Calculations on the (10-10) surface of LaScNiP2 [P63mc] (13.8 Å film) with MACE-MPA-0 (machine-learned potential) yield a surface energy per unit area of 1.64 J/m2.
Calculations on the (11$\bar{2}$0) surface of CsMgTlCl$_6$ [P312, no. 149] (13.3 Å film) with r²SCAN yield a surface energy per unit area of 0.17 J/m2.
Calculations on the (11$\bar{2}$0) surface of CaY$_2$Te$_3$ [P$\bar{3}$m1, no. 164] (10.9 Å film) with optB88-vdW (remark: doubtful: it includes the strain energy of another functional's geometry) yield a surface energy per unit area of 0.86 J/m2.
With GGA-PBEsol, we obtain for the (100) surface of ordered Ga$_{0.8}$Al$_{0.2}$As [I$\bar{4}$, no. 82] (4.5 Å film) a surface energy per unit area of 1.10 J/m2.
Calculations on the (100) surface of PdGeBi [C2/m] (4.4 Å film) with GGA-PBEsol yield a surface energy per unit area of 0.54 J/m2.
Calculations on the (11$\bar{2}$0) surface of SrZn$_2$F$_6$ [P$\bar{3}$1m, no. 162] (8.0 Å film) with HSE yield a surface energy per unit area of 0.52 J/m2.
With MACE-MPA-0 (machine-learned potential), we obtain for the (100) surface of Pd2AuAg2In2 [C2/m] (13.7 Å film) a surface energy per unit area of 0.82 J/m2.
Calculations on the (010) surface of WMoGe2Si2 [Amm2] (9.2 Å film) with LDA (remark: doubtful: it includes the strain energy of another functional's geometry) yield a surface energy per unit area of 2.25 J/m2.
With r²SCAN, we obtain for the (11$\bar{2}$0) surface of PdAuIn [R$\bar{3}$m, no. 166] (6.6 Å film) a surface energy per unit area of 0.84 J/m2.
With GGA-PBEsol, we obtain for the (11$\bar{2}$0) surface of Ta$_2$W$_2$Mo [R$\bar{3}$m, no. 166] (9.0 Å film) a surface energy per unit area of 3.12 J/m2.
With HSE, we obtain for the (100) surface of LaRhNiAl$_2$ [P4/nmm, no. 129] (8.5 Å film) (remark: doubtful: it includes the strain energy of another functional's geometry) a surface energy per unit area of 1.50 J/m2.
Calculations on the (11$\bar{2}$0) surface of LiNbO3-type MgSnO$_3$ (10.5 Å film) with HSE yield a surface energy per unit area of 1.66 J/m2.
Calculations on the (100) surface of HfRh2Al5 [I4/mmm] (4.1 Å film) with HSE (remark: doubtful: it includes the strain energy of another functional's geometry) yield a surface energy per unit area of 2.03 J/m2.
Calculations on the (001) surface of Nb$_3$MoRu [Cmcm, no. 63] (9.0 Å film) with HSE (remark: doubtful: it includes the strain energy of another functional's geometry) yield a surface energy per unit area of 2.89 J/m2.
With r²SCAN, we obtain for the (11$\bar{2}$0) surface of RuPtAl$_4$ [R$\bar{3}$m, no. 166] (6.2 Å film) a surface energy per unit area of 1.45 J/m2.
With HSE, we obtain for the (100) surface of Zn$_2$InAl$_2$ [I4/mmm, no. 139] (5.9 Å film) (remark: doubtful: it includes the strain energy of another functional's geometry) a surface energy per unit area of 0.89 J/m2.
Calculations on the (100) surface of RhCo$_2$Ni [I4/mmm, no. 139] (5.4 Å film) with vdW-DF2 (remark: doubtful: it includes the strain energy of another functional's geometry) yield a surface energy per unit area of 1.77 J/m2.
With r2SCAN+rVV10, we obtain for the (010) surface of Ti2Ni2GeSi [Pmc21] (21.1 Å film) a surface energy per unit area of 2.74 J/m2.
Calculations on the (010) surface of AgCdInSe$_3$ [Cm, no. 8] (10.7 Å film) with r2SCAN+SOC (remark: doubtful: it includes the strain energy of another functional's geometry) yield a surface energy per unit area of 0.34 J/m2.
With optB88-vdW, we obtain for the (010) surface of Ti$_2$VSi$_2$Ge [Cmmm, no. 65] (10.7 Å film) (remark: doubtful: it includes the strain energy of another functional's geometry) a surface energy per unit area of 1.18 J/m2.
With HISS, we obtain for the (100) surface of Mn$_2$AlSi [I4/mmm, no. 139] (3.7 Å film) (remark: doubtful: it includes the strain energy of another functional's geometry) a surface energy per unit area of 0.73 J/m2.
Calculations on the (0001) surface of MgNiO$_3$ [R$\bar{3}$, no. 148] (4.5 Å film) with r2SCAN+rVV10 yield a surface energy per unit area of 1.36 J/m2.
Calculations on the (100) surface of Ag$_3$SiTe$_4$ [I$\bar{4}$2m, no. 121] (6.2 Å film) with r²SCAN yield a surface energy per unit area of 0.32 J/m2.
Calculations on the (001) surface of BaAg$_2$GeS$_4$ [I222, no. 23] (11.9 Å film) with PBEsol+D3(BJ) (remark: doubtful: it includes the strain energy of another functional's geometry) yield a surface energy per unit area of 0.68 J/m2.